## interstitial oxygen in amorphous indium gallium zinc oxide (In:Ga:Zn = 4:2:3)
HISS results
remark: a learned potential made the glass; not checked against measurements; it may sooner change its charge at some sites; a lower hop is often missed; the sites that gave a value needn't be typical
standard deviation over sites of the lowest single-hop barrier (charge -2, the spare oxide ion moves on): 0.35 eV

## interstitial chlorine in amorphous indium zinc oxide (In:Zn = 2:1)
HSE results
remark: a learned potential made the glass; not checked against measurements; a lower hop is often missed; one hop doesn't show how mobile it is
σ$_{site}$ of the lowest single-jump barrier for Cl migration, charge -1: 0.85 eV

## F_O defect in a-In-Ga-O (In/Ga = 1/2)
DD-PBE0 results
remark: a learned potential made the glass; not checked against measurements; a lower hop is often missed; one hop doesn't show how mobile it is; the sites that gave a value needn't be typical
σ$_{site}$ of the lowest single-jump barrier for F migration, charge +1: 0.74 eV

## F on O's site in amorphous In-Zn oxide (In:Zn = 1:5)
HSE results
remark: a learned potential made the glass; not checked against measurements; a lower hop is often missed; one hop doesn't show how mobile it is; the sites that gave a value needn't be typical
σ$_{site}$ of the lowest single-jump barrier for F migration, charge +1: 0.42 eV

## interstitial chlorine in amorphous indium zinc oxide (In:Zn = 1:1)
DD-PBE0 results
remark: a learned potential made the glass; not checked against measurements; a lower hop is often missed; one hop doesn't show how mobile it is
σ$_{site}$ of the lowest single-jump barrier for Cl migration, charge -1: 0.69 eV

## interstitial oxygen in amorphous indium gallium zinc oxide (In:Ga:Zn = 1:2:1)
DD-PBE0 results
remark: a learned potential made the glass; not checked against measurements; it may sooner change its charge at most sites; a lower hop is often missed
standard deviation over sites of the lowest single-hop barrier (charge 0, the O-O bond passes to another pair of O): 0.27 eV

## interstitial H in amorphous In-Ta oxide (In:Ta = 5:1)
HSE results
remark: a learned potential made the glass; not checked against measurements
standard deviation among sites of the lowest single-hop oxygen-to-oxygen proton hopping barrier, charge state +1: 0.26 eV

## interstitial H in amorphous In-Hf-Zn oxide (In:Hf:Zn = 3:1:2)
DD-PBE0 results
remark: a learned potential made the glass; not checked against measurements; in r2SCAN it would probably ionise first at some sites
σ of the lowest single-hop E$_m$ over sites (H transfer from metal to metal, charge -1): 0.30 eV
standard deviation among sites of the lowest single-hop barrier for hydrogen hopping from a metal to a hydroxyl, charge state -1: 0.47 eV

## a-InGaZnO$_4$ (cooled at 3 K/ps) with interstitial Cl
HISS results
remark: a learned potential made the glass; not checked against measurements; a lower hop is often missed; one hop doesn't show how mobile it is
σ$_{site}$ of the lowest single-jump barrier for Cl migration, charge -1: 0.50 eV

## oxygen vacancy in amorphous In–Sb–O (In:Sb = 5:1)
r²SCAN results
remark: a learned potential made the glass; not checked against measurements
site-to-site standard deviation of the minimum single-hop vacancy migration barrier, q = +2: 0.24 eV

## H-occupied O vacancy in amorphous In-Al oxide with In:Al = 2:1
r²SCAN results
remark: a learned potential made the glass; not checked against measurements; in r2SCAN it would probably ionise first at some sites
σ of the lowest single-hop E$_m$ over sites (H transfer from metal to metal, charge +1): 0.32 eV

## interstitial chlorine in amorphous indium gallium zinc oxide (In:Ga:Zn = 1:3:2)
HISS results
remark: a learned potential made the glass; not checked against measurements; a lower hop is often missed; one hop doesn't show how mobile it is
σ$_{site}$ of the lowest single-jump barrier for Cl migration, charge -1: 0.71 eV

## interstitial chlorine in amorphous indium gallium zinc oxide (In:Ga:Zn = 3:1:1)
HSE results
remark: a learned potential made the glass; not checked against measurements; a lower hop is often missed; one hop doesn't show how mobile it is
σ$_{site}$ of the lowest single-jump barrier for Cl migration, charge -1: 0.52 eV

## interstitial hydrogen in amorphous indium scandium oxide (In:Sc = 5:1)
r²SCAN results
remark: a learned potential made the glass; not checked against measurements
standard deviation among sites of the lowest single-hop oxygen-to-oxygen proton hopping barrier, charge state +1: 0.26 eV

## interstitial hydrogen in amorphous indium zinc oxide (In:Zn = 1:3)
HSE results
remark: a learned potential made the glass; not checked against measurements
standard deviation among sites of the lowest single-hop oxygen-to-oxygen proton hopping barrier, charge state +1: 0.18 eV

## hydrogen-occupied oxygen vacancy (one H) in a-In-Sn-Zn-O, metal atomic ratio In:Sn:Zn = 4:1:1
DD-PBE0 results
remark: a learned potential made the glass; not checked against measurements; in r2SCAN it would probably ionise first at some sites
σ of the lowest single-hop E$_m$ over sites (H transfer from metal to metal, charge +1): 0.66 eV
standard deviation among sites of the lowest single-hop barrier for hydrogen hopping from a metal to a hydroxyl, charge state +1: 0.37 eV

## interstitial O in amorphous In-Ga oxide (In:Ga = 1:1)
HISS results
remark: a learned potential made the glass; not checked against measurements; it may sooner change its charge at most sites; a lower hop is often missed
standard deviation over sites of the lowest single-hop barrier (charge 0, the O-O bond passes to another pair of O): 0.33 eV

## single F-for-O substitution in an amorphous oxide with cation composition In:Ga:Zn = 2:1:2
HISS results
remark: a learned potential made the glass; not checked against measurements; a lower hop is often missed; one hop doesn't show how mobile it is
σ$_{site}$ of the lowest single-jump barrier for F migration, charge +1: 0.65 eV

## interstitial hydrogen in amorphous indium gallium tin oxide (In:Ga:Sn = 1:1:1)
HSE results
remark: a learned potential made the glass; not checked against measurements; in r2SCAN it would probably ionise first at some sites; a larger cell would probably lower r2SCAN's barrier at some sites
standard deviation among sites of the lowest single-hop barrier for hydrogen hopping from a metal to a hydroxyl, charge state -1: 0.39 eV

## interstitial O in amorphous Ga-Zn oxide (Ga:Zn = 1:2)
HISS results
remark: a learned potential made the glass; not checked against measurements; it may sooner change its charge at some sites; a lower hop is often missed
standard deviation over sites of the lowest single-hop barrier (charge -2, the spare oxide ion moves on): 0.46 eV